Computed values

Compound & Case & Method & Remark & log10 of the rate constant from the adsorbed state in s⁻¹ at 250 °C \\
\hline
dried amorphous SiO$_{2}$ with 1.4 × 10¹⁴ free OH/cm² and strained, exposed surface Si & reaction O-H* + PCl3 → O-PCl2* + HCl, 1.45 nm² slab cell, gas phase at 10 Pa & transition-state theory on ωB97M-V//r2SCAN+rVV10 & r2SCAN+rVV10 missed its lab check on sticking probabilities; one patch of a glass that a learned potential made; the slab has a lower form; with estimated vibrations & -3.2 \\